| Compound | Space group | Case | Functional | Remark | Result |
|---|---|---|---|---|---|
| interstitial C near the interface of SiO2 on 4H-SiC(11-20) | - | 0.7 Å into the 4H-SiC from interface 2, bonded to 1 C + 3 Si at charge +2, bonded to 1 C + 3 Si at charge -2 | r²SCAN | one site in one model; includes a wider rearrangement of the stack; the defect moves or rebonds away from this site; not converged with the cell's size; the same calculation in HSE06 missed its lab check | transition level above valence band of 4H-SiC (0/-2) 1.97 eV |
| Ag diffusion along the symmetric tilt grain boundary of hcp Ru with boundary plane (10-12) and tilt axis [1-210] | - | - | GGA-PBEsol | the same calculation in r2SCAN missed its lab check | energy of the substitutional Ag above the most stable state of Ag there 0.00 eV; energy of the pair of substitutional Ag and a vacancy on Ru sites above the most stable state of Ag there 1.19 eV |
| tetragonal (P42/nmc) phase of Hf0.25Zr0.75O2 doped with Ba on 3.12% of cation sites, with 1.56% of the O sites vacant for charge compensation | - | 0 GPa, Zr24Hf7BaO63 quasirandom supercell, single configuration | r2SCAN+rVV10 | the tetragonal cell is distorted, and is tetragonal only on average | effective coordination number of O 3.3; mean bond length of O 2.150 Å |
| exchange reaction MoO2Cl2(g) + BBr3(g) → MoO2BrCl(g) + BBr2Cl(g) | - | - | PW6B95-D3(BJ)//ωB97X-D3(BJ) | not checked against measurements | transition-state enthalpy at 298 K (relative to the separated reactants, singlet path, step 2 of 2) 18.9 kJ/mol |
| single Mn adatom on uncoated TaC(100) | - | - | rev-vdW-DF2 | the same calculation in r2SCAN+rVV10 missed its lab check on metal adatoms | adsorption energy from the free atom (negative if bound) -2.217 eV |
| beta-Ga2O3 (010) (clean surface) | - | C atom (in C4F5; bonded to F and 2 C, and to Ga of the surface) of reacted hexafluorobutadiene (split into F (on Ga) and C4F5 (on Ga and O)), surface concentration Γ = 0.73 nm⁻² | r2SCAN ΔSCF on r2SCAN+rVV10 geometries | its lab check passed, but had no case like this; the surface is metastable, as it has a lower form; other products may be lower | core-level C 1s binding energy (from the vacuum level of the adsorbate-free surface, calibrated to one measured line) 292.54 eV |
| hafnium diboride | P6/mmm, no. 191 | interstitial Cl (Cl_i), energetically favored site, chlorine surrounded by 2 B, supplied by HCl decomposition giving off H2 | r²SCAN | not checked against measurements | solution energy (without zero-point energy) 13.30 eV; solution energy (with zero-point energy) 13.35 eV |
| trimethylsilylated α-cristobalite SiO2(101) (2.4 OSiMe3/nm², 2.4 OH/nm²) | - | band of the antisymmetric C-H stretch of CH3 bonded to Si (10 modes per cell) at the reacting site after the step O-H* + SiMe3(NMe2) → O-SiMe3* + HNMe2, supercell cross-section 1.6 nm² | GGA-PBEsol | not checked against measurements; one of several forms of this termination; the product may have lower forms | infrared intensity (per cell, field normal to the surface) 6.5 km/mol |
| gaseous W(CO)5(CNMe) | - | name: pentacarbonyl(methyl isocyanide)tungsten | G0W0@ωB97X-D3(BJ)//ωB97X-D3(BJ) | not checked against measurements | binding energy of occupied level 13 (counted from the highest, with levels of like energy grouped) 18.9 eV; binding energy of occupied level 14 (counted from the highest, with levels of like energy grouped) 19.0 eV; binding energy of occupied level 15 (counted from the highest, with levels of like energy grouped) 25.4 eV; binding energy of occupied level 16 (counted from the highest, with levels of like energy grouped) 30.3 eV; binding energy of occupied level 17 (counted from the highest, with levels of like energy grouped) 34.1 eV |
| Al_Zr defect near the interface between amorphous ZrO2 and the amorphous Al2O3 beneath it | - | 8-coordinated site (all O) in amorphous ZrO2, 2.7 Å away from interface 1 | HSE | one site in one model | net spin moment (charge state +1) 0.00 μB; length of the Al atom's shortest bond, to O (charge state +1) 1.775 Å; intrinsic atomic orbital (IAO) charge of the Al atom (charge state +1) 1.23 e |
| reaction Si2H6* → 2 SiH3* on Ni-terminated δ-Ni2Si(100) (axes b < a < c) precovered with 13.4 Si per nm² | - | cell cross-section 1.05 nm^2 | rev-vdW-DF2 | - | Si-Si distance in the transition state (breaking bond) 2.61 Å; magnitude of the transition state's imaginary frequency (rigid slab) 239 cm-1; net Bader charge on the adsorbate in the transition state 0.15 e; zero-point correction to the forward barrier -0.03 eV |
| a single Rh adatom at a B step (with a triangular microfacet) of Hf(0001) | - | - | transition-state theory on RPBE with PBEsol's prefactor | the same calculation in r2SCAN+rVV10 missed its lab check on barriers; the program warned about an electronic state; only a scale, as the barrier is under 3 kT | rate per path of hopping along the step's foot (250 °C) 1.4e+11 s⁻¹; rate per path of hopping along the step's foot (400 °C) 2.5e+11 s⁻¹ |
| hafnon (hafnium silicate) | - | Y-N pair (Y_Hf–N_O), charge 0, spin 1, about Cs symmetry, nucleus: O with 1 Si at 1.58 Å, 1 Hf at 2.13 Å and 1 Y at 2.38 Å, 2.61 Å from the atom with the most spin | PBEsol on HSE06 geometries | - | isotropic ¹⁷O hyperfine coupling a -1.69 MHz; axial ¹⁷O hyperfine coupling b (A∥ = a + 2b) -3.26 MHz; quadrupole coupling eQVzz/h of ¹⁷O -2.69 MHz; net spin on the atom (in its Voronoi cell) 0.058 electrons |
| reaction SiCH3* → CH3* + Si* on Si-terminated HfSi(210) (axes b < c < a) | - | - | rev-vdW-DF2 | - | C-Si distance in the transition state (breaking bond) 2.55 Å; magnitude of the transition state's imaginary frequency (rigid slab) 179 cm-1; net Bader charge on the adsorbate in the transition state -0.46 e; zero-point correction to the forward barrier -0.06 eV |
| tetragonal BaTiO3 | P4mm | interstitial P, with the pure elements as reservoirs | HSE | the perfect host is probably unstable at 0 K; a lower state may be missing; an unsure finite-size correction; not checked against measurements | formation energy with Fermi level in mid gap -0.12 eV |
| near-interfacial V_O defect with one F atom added, a-HfO2 on a-InGaZn4O7 | - | 5.4 angstroms inside the HfO2 (amorphous) from interface 1 | r²SCAN | one site in one model; the defect moves or rebonds away from this site; a lower structure may be missing; not checked against measurements | binding energy (positive if bound) relative to interstitial F 4.1 Å into the amorphous HfO2 (Fermi level at the VBM of amorphous InGaZn4O7) 0.12 eV |
| a free-standing (101) film of 3 cation layers cut from tetragonal (P42/nmc) Hf0.5Zr0.5O2 | - | indexed on a 3.6 × 3.6 × 5.2 Å cell, Hf and Zr in alternate planes, in-plane lattice relaxed, with areas as cut, bare | r2SCAN+rVV10 | not checked against measurements | mean bond length of O bound to 3 cations (at the face with the lower vacuum level) 2.14 Å; mean Bader charge of O bound to 3 cations (at the face with the lower vacuum level) -1.33 e; mean bond length of O bound to 4 cations (at the face with the lower vacuum level) 2.19 Å; mean Bader charge of O bound to 4 cations (at the face with the lower vacuum level) -1.35 e |
| ditantalum nitride | P-31m, no. 162 | substitutional Be on the Ta site (Be_Ta) | optB86b-vdW on r2SCAN geometries | not checked against measurements | solution energy (against bulk Be and bulk Ta) 2.25 eV |
| rutile TiO2 with 1 Ti replaced by Bi and 1 O by F in a supercell of 16 formula units | - | lowest-energy configuration found, relaxed to zero stress, space group P1, ideal rutile axes with a ≤ b, single domain at 0 K and constant strain | GGA-PBEsol | the same calculation in r2SCAN+rVV10 missed its lab check; the rutile cell can't hold a distortion that may lower it; functionals disagree on whether it's polar; the cell is polar, so this may be a frozen ferroelectric's response; undoped rutile TiO2 comes out much too soft | permittivity between fields of ±1 MV/cm (along c) 271; polarization induced by 1 MV/cm (along c, in the stiffer sense) 20.37 μC/cm²; energy density stored at 1 MV/cm (along c, in the stiffer sense) 9.54 J/cm³; polarization induced by 1 MV/cm (along c, in the softer sense) 27.48 μC/cm²; energy density stored at 1 MV/cm (along c, in the softer sense) 11.05 J/cm³ |
| gas-phase protolysis WH2Cp2 + PH3 → WH2(PH2)Cp + CpH | - | - | ωB97X-D3(BJ) | - | W-C distance (reacting bond in the first reactant) 2.22 Å; W-C Mayer bond order (reacting bond in the first reactant) 2.46; Hirshfeld charge on the W in the first reactant 0.17 e; H-P distance (reacting bond in the second reactant) 1.42 Å; H-P Mayer bond order (reacting bond in the second reactant) 0.98 |
| surface reaction SiH3F_ads → SiH2F_ads + H_ads on NiSi(010) terminated by both Ni and Si atoms (axis convention b < a < c) | - | - | RPBE//rev-vdW-DF2 | not checked against measurements; a bond is so stretched that an adsorbate may be little more than its pieces | reaction energy (each species adsorbed separately) -0.55 eV |
| amorphous oxide with a metal composition of In:Ga:Zn = 3:2:1 | - | Ga atom (bonded to 4 O; 3.11 Å from the defect) at interstitial H (charge +1; as a hydroxyl; nearest metals Ga at 2.5 Å, In at 2.7 Å, Zn at 2.8 Å, Ga at 3.1 Å and In at 3.1 Å) | r²SCAN | such values missed their lab check; a learned potential made the glass; includes a lasting rearrangement of the glass | quadrupole coupling C_Q of ⁷¹Ga 19.7 MHz; field-gradient asymmetry η 0.72 |
| Mo-doped MgZnO2 (Pmc2₁), 12.5% Mo_Mg, 2.6×10²¹ cm⁻³ | - | ordered alloy, periodic array of neutral dopants, at the undoped r2SCAN lattice, site symmetry 1, no spin-orbit coupling | LAK on r2SCAN geometries | not checked against measurements; the host is distorted throughout the cell; another form is close in energy, and other methods may prefer it | magnetic moment per dopant 2 μB; magnetic moment on Mo 1.67 μB; magnetic moment on Mo's neighbors 0.16 μB |
| tungsten disilicide | I4/mmm, no. 139 | substitutional Sb on the W site (Sb_W), chemical potentials bounded by the elemental phases or spontaneous vacancy formation, competing compounds not considered | PBEsol on r2SCAN geometries | not checked against measurements; may not be converged with the cell's size | solution energy (W-rich, Sb from bulk Sb) 6.80 eV; solution energy (Si-rich, Sb from bulk Sb) 5.46 eV |